Formula; System; Theory; Remark; Peak total electron-impact ionization cross section [Å²]
gaseous Si(O)Me; name: methyloxosilicon; binary-encounter-Bethe (BEB) theory on Hartree-Fock orbitals with an ωB97M-V threshold; this method missed its lab check; 7.27
gaseous Mg(iPr-amd); name: (N,N'-diisopropylacetamidinato)magnesium; binary-encounter-Bethe (BEB) theory on G0W0 levels//ωB97X-D3(BJ); this method missed its lab check; 30.7